[DFT (PBEsol)] Ag2HgSiS3Te(010) surface (Cm, No. 8), d_slab = 7.9 Å: electron affinity = 4.31 eV
[DFT-LDA] ordered Ga0.5Al0.5Sb(110) surface (I-42d, No. 122), d_slab = 8.7 Å: electron affinity = 4.17 eV